We ran r²SCAN molecular dynamics on a PKA on the As sublattice of ordered In0.5Ga0.5As (zinc blende, CuAu-type order, NN shell 2 Ga + 2 In, N = 144 atoms, 0 K, recoil direction d = [-1, 0.25, 0.08] at 41° to the nearest bond, impact parameter 1.6 Å w.r.t. the Ga atom 1.9 Å ahead, one trajectory, E_recoil = 17.2 eV) and found that its closest Ga-In approach in the cell is 2.73 Å and its closest In-In approach in the cell is 2.73 Å.